crystal & symmetry & system & method & remark & result \\
\hline
Ga$_2$Al$_2$Sb$_3$As & Pm & - & PET-OMat-S (machine-learned potential) & - & Voigt–Reuss–Hill shear modulus 30.49 GPa; VRH Young's modulus 75.89 GPa; maximum zone-centre vibrational frequency of the computational cell 321.8 1/cm; energy relative to the ordered Fmm2 structure -0.197 meV/atom \\
PbGeCSi & R3m & at 16 GPa & PBEsol & - & mean density of states in a window of roughly ±0.2 eV centred on E$_F$ 0.310 states/eV per atom; Fermi-surface average of v$_F$ 10.63 10⁵ m/s \\
SiMo$_4$Ge$_7$ & Pm & under biaxial strain of +3% in the (001) plane & PET-OMAD-S (machine-learned potential) & - & E$_{strained}$ − E$_{unstrained}$ 28.26 meV/atom; ⟨σ$_∥$⟩ (tension positive) 9.420 GPa \\
Mn$_3$Fe$_3$Sn$_2$ & P$\bar{6}$m2 & +3% biaxial strain in (0001), no Poisson relaxation & r2SCAN & doubtful: the cell may not be fully relaxed & mean density of states in a window of roughly ±0.2 eV centred on E$_F$ 0.712 states/eV per atom; degree of spin polarisation around E$_F$ -39.44 %; highest spin moment of any atom 3.517 μB \\
ZrTi & Pm$\bar{3}$m & at 5 GPa & PBEsol & - & mean atomic volume 18.4 Å^3/atom \\
Cd$_2$WMoO$_8$ & P2 & -1.2% uniaxial strain parallel to [001] & HSE06 & - & calculated electronic band gap 3.92 eV \\
CuInI$_4$ & P$\bar{3}$m1 & - & r2SCAN & - & mean density of states in a window of roughly ±0.4 eV centred on E$_F$ 0.774 states/eV per atom \\
CrBiMoSb$_3$ & Pm & -1.2% uniaxial strain parallel to [100] & PBEsol & - & maximum distance from Mo to its first-shell neighbors 2.814 angstrom; mean ε$_{trans}$ 0.426 % \\
GaAl$_3$B$_2$N$_6$ & P3m1 & - & PET-MAD-S 1.6 (machine-learned potential) & - & lowest optical phonon frequency at Γ (imaginary shown as negative) 103.7 1/cm \\
ZnTe & - & -1.5% uniaxial strain parallel to [110] & PBE & - & lowest optical phonon frequency at Γ (imaginary shown as negative) 168.5 1/cm \\
GaSb & - & - & PBE & - & mean atomic volume 29.9 Å^3/atom \\
CuAu-ordered InGaSb$_2$ & - & [100]–[001] shear strain: +5.4% & r2SCAN & - & E$_{strained}$ − E$_{unstrained}$ 9.482 meV/atom; τ 1.810 GPa \\